According to MACE-MPA-0 (machine-learned potential), the La-Fe compound LaFe (Cmcm) has a VRH shear modulus G of 15.52 GPa, a modulus of elasticity (Hill average) of 40.24 GPa, a VRH Poisson's ratio of 0.296, a polycrystalline P-wave velocity of 2.825 km/s, a polycrystalline transverse sound velocity of 1.519 km/s and a θ_D from the mean sound velocity of 174.9 K.